DFT results

## alpha-aluminium oxide, Na in an interstitial position (Na_i), charge +1, no free-carrier scattering, 1e20 defects/cm³, averaged over directions
HSE06 (partly with r2SCAN force constants) + T-matrix and Boltzmann transport results
remark: the same calculation in r2SCAN missed its lab check on dopants that give free carriers; the defect's scattering is probably a little low
lattice contribution to the thermal conductivity at 200 K: 58.2 W/m·K
lattice contribution to the thermal conductivity at 400 K: 23.1 W/m·K
lattice contribution to the thermal conductivity at 600 K: 15.2 W/m·K

## 4H-carborundum, Mo replacing Si (MoSi), 4H polytype, quasi-cubic (k) Si site, neutral, 2 unpaired electrons, 1e20 defects/cm³, averaged over directions
HSE06 (partly with r2SCAN force constants) + T-matrix and Boltzmann transport results
remark: the same calculation in r2SCAN missed its lab check; leaves out scattering by the defect's spin or reorientation; from a small supercell, whose images affect the defect strongly
lattice contribution to the thermal conductivity at 200 K: 267 W/m·K
lattice contribution to the thermal conductivity at 400 K: 135 W/m·K
lattice contribution to the thermal conductivity at 600 K: 94.7 W/m·K

## rhombohedral ZnInGaO4 (IGZO) (R3m), Ge replacing In (GeIn), ordered model, charge +1, no free-carrier scattering, 1e20 defects/cm³, averaged over directions
PBEsol (partly with r2SCAN force constants) + T-matrix and Boltzmann transport results
remark: the same calculation in r2SCAN missed its lab check on dopants that give free carriers; the defect's scattering is probably a little low; the real, disordered material conducts heat much less well
lattice contribution to the thermal conductivity at 200 K: 36.1 W/m·K
lattice contribution to the thermal conductivity at 400 K: 15.3 W/m·K
lattice contribution to the thermal conductivity at 600 K: 9.63 W/m·K

## C (Fd-3m), Co on C's site, charge +1, no free-carrier scattering, 1e20 defects/cm³
HSE06 (partly with r2SCAN force constants) + T-matrix and Boltzmann transport results
remark: the same calculation in r2SCAN missed its lab check on dopants that give free carriers; from a small supercell, whose images affect the defect strongly
lattice contribution to the thermal conductivity at 200 K: 1140 W/m·K
lattice contribution to the thermal conductivity at 400 K: 592 W/m·K
lattice contribution to the thermal conductivity at 600 K: 500 W/m·K